Simulation summary

Sc2W2BC2 (space group P1), -1.6% biaxial strain in the (001) plane by HSE03 → D(E) averaged from about 0.4 eV below to about 0.4 eV above E_F 0.344 states/eV per atom
Hf3Ti2S5Se5 (space group Cm), under biaxial strain of -2% in the (010) plane by rVV10 → D(E) averaged from about 0.4 eV below to about 0.4 eV above E_F 0.264 states/eV per atom, E(ε) − E(0) 5.362 meV atom⁻¹, average of the two in-plane principal stresses (tension taken as positive) -1.907 GPa
AgCd5 (space group I4/mcm) by HSEsol → D(E) averaged from about 0.4 eV below to about 0.4 eV above E_F 0.259 states/eV per atom
Zn2SbTi3O8 (space group R-3m) by r2SCAN+SOC → D(E) averaged from about 0.4 eV below to about 0.4 eV above E_F 0.360 states/eV per atom